r2SCAN run on orthorhombic Ga₄InAs₅ (Imm2, no. 44) finished: average electron effective mass = 0.04 m₀
LDA run on monoclinic InTlK₂O₄ (P2/m, no. 10) finished: average electron effective mass = 0.29 m₀
PBEsol run on monoclinic Al₂InP₂Sb (Cm, no. 8) (remark: doubtful) finished: average electron effective mass = 0.35 m₀
LAK run on orthorhombic Ga₂AlNAs₂ (Imm2, no. 44) (remark: doubtful: the gap is so narrow that the bands may be inverted) finished: average electron effective mass = 0.08 m₀